First-principles data

With MACE-MPA-0 (machine-learned potential), we obtain for rhombohedral TaCoGe2Si2 (space group R3m, #160) an energy of formation of -0.16 eV per atom.
With DFT-PBE, we obtain for trigonal In3NPAs (space group P3m1, #156) a density of states within about 0.2 eV of the Fermi level of 0.121 states/eV per atom.
With rVV10, we obtain for rhombohedral SnZnTiTe4 (space group R3m, #160) an energy of formation of -0.36 eV per atom.
Calculations on trigonal InGa5Al2Te8 (space group P3m1, #156) with PET-OMAD-S+D3(BJ) (machine-learned potential) yield a bulk modulus of 34 GPa.
Calculations on Ru7Pt3 (space group Amm2) (+1.2% uniaxial strain along [001]) with DFT (LDA) yield a density of states within about 0.2 eV of the Fermi level of 1.023 states/eV per atom.
With rSCAN, we obtain for hexagonal InGaN2 (space group P6_3mc, #186) (external pressure of 2 GPa) a mean electron mass of 0.10 electron masses.
With PBE+U, we obtain for SrDy2MnO5 (space group P4/mbm) a volume of 13.4 Å³ per atom.
Calculations on trigonal GaAlNSb (space group P3m1, #156) with DFT-PBEsol yield a volume of 18.3 Å³ per atom.
With PBE+D3(BJ), we obtain for 1T-titanium diselenide (external pressure of 1 GPa) (remark: without LO-TO splitting) a top optical phonon of 319 cm⁻¹.
Calculations on monoclinic Ga5AlP5As (space group Cm, #8) (biaxially strained by -0.5% in the (001) plane) with HSE06@PBE yield a calculated smallest direct gap of 1.607 eV.
With MACE-MPA-0+D3(BJ) (machine-learned potential), we obtain for GaTiTaO6 (space group P42nm) an energy of formation of -2.82 eV per atom.
Calculations on Rb2Li3MnO4 (space group Ibam) with DFT-r2SCAN yield a net moment of 0.40 μB per atom.